DFT results

Crystal & Case & Theory & net spin moment inside the atomic spheres of the SiH₂ at 10.3 fs [μ_B] & net spin moment inside the atomic spheres of the SiH₂ at 20.8 fs [μ_B] & net spin moment inside the atomic spheres of the SiH₂ at 34.3 fs [μ_B] & net spin moment inside the atomic spheres of the SiH₂ at 55.3 fs [μ_B] & net spin moment inside the atomic spheres of the SiH₂ at 83.8 fs [μ_B] & net spin moment inside the atomic spheres of the SiH₂ at 115.3 fs [μ_B] \\
\hline
H-passivated Si₀.₅Ge₀.₅(100)-2×1 (one H on every dimer atom) after an uptake of 2.4 HF/nm² & recoil ejection of SiH2 from the surface, individual trajectory after a 5.216 eV surface-normal kick toward the vacuum on SiH₂ as a whole, linked to the slab by 2 Si–Ge bonds, its Si located 2.95 Å below the uppermost atom, 1.22 nm² cell at 0 K & r²SCAN molecular dynamics & 0.00 & 0.00 & 0.04 & 0.04 & 0.03 & 0.00 \\